Simulation summary

Compound & Symmetry & Theory & VLT (10 nm film) [%] \\
\hline
monoclinic BiInCa2As & P21/m, No. 11 & r2SCAN+rVV10 & 42 \\
monoclinic VO$_2$Te & C2/m & r2SCAN+U & 44 \\
Pd3In2Sb & Cmcm & r2SCAN & 31 \\
orthorhombic LuAlB$_4$ & Pbam & r2SCAN & 36 \\
monoclinic AlGe & Cm & r2SCAN & 19 \\
AlRhO2 & P63/mmc & r2SCAN & 55 \\
BaPdSb & P-6m2 & r2SCAN+rVV10 & 42 \\
rhombohedral Ag$_3$TeSe & R32 & r2SCAN & 57 \\